First-principles data

Formula & Space group & System & Method & Remark & Result \\
\hline
NbOBrI2 & C2/m, monoclinic & -0.5% equibiaxial strain in (010) & MACE-MPA-0+D3(BJ) (machine-learned potential) & - & average volume per atom 29.3 Å3/atom \\
MgCd3Se4 & R3m & - & TASK & - & electron effective mass m* 0.18 m₀ \\
Cs2TeO2F4 & I4/mmm, tetragonal & external pressure of 1 GPa & SevenNet-0 (machine-learned potential) & - & average volume per atom 21.7 Å3/atom \\
Na3ClBr2 & P-3m1, trigonal & - & r2SCAN meta-GGA & - & electron effective mass m* 0.35 m₀ \\
W2CoNiSi2 & R-3m, rhombohedral & - & PET-OMat-S (machine-learned potential) & - & lowest q = 0 optical phonon frequency ν_opt (minus sign if imaginary) 121.4 cm⁻¹ \\
SmTi2GaN & P4/mmm, tetragonal & external pressure of 3 GPa & DFT (PBEsol) & - & lattice parameter along the a axis 4.131 Å; lattice parameter c 4.653 Å; mass density 6.898 g/cm3; mean distance to the closest neighbouring atom 2.289 Å; avg. NN distance at the Ga site (12 neighbors) 3.048 Å \\
Ba3OS2 & P-3m1, trigonal & ordered, space group P-3m1, 17% unlike pairs & r2SCAN meta-GGA & - & average volume per atom 28.7 Å3/atom \\
CdZn2O3 & P3m1, trigonal & with the lattice vectors of MgZn2O3 & r2SCAN meta-GGA & - & mean distance to the closest neighbouring atom 1.931 Å; avg. NN distance at the Cd site (4 neighbors) 2.100 Å \\
Mn2FeSn & P4/mmm, tetragonal & - & DFT (PBEsol) & - & orbital magnetic moment of the most magnetic element 0.022 Bohr magnetons \\
Sr3MgFe2O9 & P-3m1, trigonal & -3% equibiaxial strain in (0001) & r2SCAN meta-GGA & - & strain component in the direction normal to (0001) 1.932 % \\
SnMoS2Se2 & Pm, monoclinic & - & BEEF-vdW & - & average DOS within approximately ±0.2 eV of the Fermi level 0.344 states/eV per atom \\
InAl3As2P2 & P3m1, trigonal & uniaxial strain ∥ [11-20]: -0.5% & GFN1-xTB (tight binding) & - & ΔE vs. the undeformed cell 0.134 meV atom⁻¹; stress along the uniaxial loading direction (positive for tension) -0.374 GPa \\
B3 BeS & - & - & HSE06 hybrid DFT & - & electron effective mass m* 0.35 m₀ \\
InGaSeTe & R3m, rhombohedral & - & rVV10 & - & formation energy -0.38 eV atom⁻¹ \\
TiAl2Pt & P4/mmm, tetragonal & - & DFT (PBEsol) & - & mass density 8.301 g/cm3; mean distance to the closest neighbouring atom 2.736 Å; lattice parameter along the a axis 3.974 Å; lattice parameter c 3.762 Å; avg. NN distance at the Al site (12 neighbors) 2.761 Å \\
TaNbMo2 & Pmmm & - & DFT (PBEsol) & - & formation energy -0.09 eV atom⁻¹ \\
Ti6N6TeS2 & P-31m, trigonal & - & mBEEF & - & average DOS within approximately ±0.4 eV of the Fermi level 0.122 states/eV per atom \\
MnF3 & C2/c, monoclinic & parallel (FM) spin order & HSE06 hybrid DFT & - & calculated energy band gap 0.00 eV \\
Se & C2221, orthorhombic & uniaxial strain ∥ [010]: -3% & HSE12 & - & electron effective mass m* 0.75 m₀ \\
RhRu7 & Fm-3m, cubic & - & r2SCAN meta-GGA & - & average volume per atom 13.6 Å3/atom \\
Mn3Fe2Co & Pm, monoclinic & - & PET-OMat-S (machine-learned potential) & without LO-TO splitting & highest phonon wavenumber at q = 0 (without LO–TO splitting) 306 cm⁻¹ \\
Zr8V & I4/mmm, tetragonal & -1.5% equibiaxial strain in (001) & r2SCAN meta-GGA & - & average DOS within approximately ±0.2 eV of the Fermi level 1.628 states/eV per atom; mean in-plane stress σ∥ (positive = tensile) -1.071 GPa \\
BaSiP2O8 & C2/m, monoclinic & - & HSE06 hybrid DFT & - & calculated lowest direct bandgap 7.495 eV \\
MgMn4Se2Te3 & I-4m2, tetragonal & FM state & B1WC & - & calculated energy band gap 1.61 eV \\